low-density a-InGaZnO₄ (ρ = 5.53 g/cm³), In atom (bonded to 6 O at 2.08 to 2.39 Å), pristine structure from quench run 6; r²SCAN (remark: such values missed their lab check, which had only other elements; a learned potential made the glass); ¹¹⁵In C_Q 215 MHz; electric-field-gradient (EFG) asymmetry η 0.49